Relaxed structures from a DFT study of the reaction NH2(g) + H* → NH3(g) (abstraction by a radical) at a surface N adatom on H-covered GaN(0001)-2×2 with N adatoms

They can include metastable forms and reference structures, such as a clean host or a free molecule. Learned potentials proposed many of the starting structures, and made any amorphous part.

A slab (B3F9Ga48H17N52, net moment 1 μB), relaxed in r2SCAN+rVV10 with the first 45 atoms held:
129
Lattice="11.0051 0 0 -5.5026 9.5307 0 0 0 27.5" pbc="T T F"
F 3.091 1.156 6
F 8.459 2.099 6
F -0.544 3.099 6
F -2.412 4.332 6
F 2.956 5.276 6
F 4.958 6.276 6
F 3.091 7.509 6
F -2.546 8.453 6
F -0.544 9.453 6
B 3.668 0 6.457
B -1.834 3.177 6.457
B 3.668 6.354 6.457
H 9.171 0 6.987
H 0.917 1.588 6.987
H 6.42 1.588 6.987
H 3.668 3.177 6.987
H 0.917 4.765 6.987
H 6.42 4.765 6.987
H -1.834 6.354 6.987
H -4.585 7.942 6.987
H 0.917 7.942 6.987
N 3.668 0 7.997
N 9.171 0 7.997
N 0.917 1.588 7.997
N 6.42 1.588 7.997
N -1.834 3.177 7.997
N 3.668 3.177 7.997
N 0.917 4.765 7.997
N 6.42 4.765 7.997
N -1.834 6.354 7.997
N 3.668 6.354 7.997
N -4.585 7.942 7.997
N 0.917 7.942 7.997
Ga 1.834 0 8.635
Ga 7.337 0 8.635
Ga -0.917 1.588 8.635
Ga 4.586 1.588 8.635
Ga 1.834 3.177 8.635
Ga 7.337 3.177 8.635
Ga -0.917 4.765 8.635
Ga 4.585 4.765 8.635
Ga -3.668 6.354 8.635
Ga 1.834 6.354 8.635
Ga -0.917 7.942 8.635
Ga 4.585 7.942 8.635
N 7.348 0.009 10.563
N 4.588 1.596 10.572
N 10.086 1.586 10.589
N 1.844 3.187 10.573
N 7.336 3.177 10.577
N -0.906 4.763 10.576
N 4.578 4.759 10.581
N 1.832 6.341 10.589
N -3.669 6.358 10.573
N -0.919 7.927 10.569
N 4.581 7.949 10.574
N -3.685 9.53 10.574
Ga 0.921 1.603 11.216
Ga 6.418 1.592 11.224
Ga -1.833 3.187 11.234
Ga 3.675 3.171 11.249
Ga 6.41 4.76 11.213
Ga -1.827 6.334 11.225
Ga 3.677 6.361 11.233
Ga 0.923 7.948 11.19
Ga 6.4 7.946 11.231
Ga -1.838 9.529 11.188
Ga 3.675 9.525 11.249
Ga 0.91 4.757 11.259
N 0.936 1.625 13.14
N 6.401 4.764 13.132
N 0.924 7.967 13.1
N -1.845 9.516 13.122
N 6.414 1.593 13.157
N -1.835 3.2 13.196
N 3.691 3.155 13.207
N 0.908 4.749 13.226
N -1.825 6.314 13.169
N 3.685 6.373 13.196
N 6.385 7.947 13.179
N 3.679 9.525 13.205
Ga -0.902 7.928 13.729
Ga 1.82 0.02 13.754
Ga 7.323 0.01 13.815
Ga 4.59 1.541 13.825
Ga -0.889 1.605 13.79
Ga 7.313 3.19 13.806
Ga 4.592 4.763 13.842
Ga 7.323 6.343 13.754
Ga 1.822 6.388 13.759
Ga 1.872 3.167 13.878
Ga -0.918 4.759 13.925
Ga 4.579 7.955 13.921
N 7.311 6.349 15.648
N 1.796 6.441 15.646
N -0.877 7.874 15.625
N 1.784 0.042 15.659
N 7.3 0.023 15.725
N -0.847 1.633 15.691
N 7.287 3.242 15.717
N 4.715 1.209 15.771
N 1.916 3.171 15.825
N 4.605 4.833 15.762
N -0.919 4.767 16.117
N 4.575 8.004 16.114
Ga 0.941 1.601 16.45
Ga 6.427 4.825 16.422
Ga 3.551 6.338 16.446
Ga -1.928 6.468 16.427
Ga -4.445 7.953 16.43
Ga 0.897 7.983 16.398
Ga -1.955 9.286 16.358
Ga 9.08 0.208 16.465
Ga 9.08 3.049 16.465
Ga 1.065 4.843 16.466
Ga 6.509 1.685 16.6
Ga 3.581 3.572 16.817
N -2.754 7.924 17.637
N 8.295 1.629 17.702
N 2.643 5.046 17.76
N 4.933 2.599 17.918
H 0.938 1.521 18.027
H 6.515 4.947 17.998
H 0.832 7.962 17.976
H 4.51 1.831 18.437
H 5.268 3.259 18.62
H 8.363 1.633 18.716
H -2.727 7.96 18.652
H 2.601 5.127 18.77
